Relaxed structures from a DFT study of the aqueous cleavage of the Ga-As bond of Ga(OH)2(H2O)-AsH2 (a cluster model of GaAs) by H3PO4; 2 further explicit waters

They can include metastable forms and fragments. Learned potentials proposed many of the starting structures.

A reactant or product on its own (7 H, 6 O and 1 P atoms, singlet), relaxed in B3LYP-D4 in a continuum of water:
14
pbc="F F F"
O 1.449 0.723 1.609
O 2.043 1.098 -0.82
O -0.637 -0.466 1.116
P -1.138 -0.599 -0.305
O -2.565 0.119 -0.453
O -0.291 -0.075 -1.417
O -1.441 -2.166 -0.466
H 1.261 1.571 2.048
H 2.782 0.55 -1.128
H 1.215 0.649 -1.149
H 1.801 0.933 0.651
H -3.212 -0.124 0.232
H 0.504 0.208 1.429
H -1.771 -2.419 -1.345
